DFT results

With r2SCAN+D3(BJ), we obtain for IrSnS4 [P2/m] a bulk modulus of 61 GPa.
With PBEsol+DMFT, we obtain for ErFeGa5 [P4/mmm] a largest lasting moment of a d shell in the paramagnet of 0.335 μB, a largest instantaneous moment of a d shell of 1.743 μB and a mass enhancement of the quasiparticles of 1.302.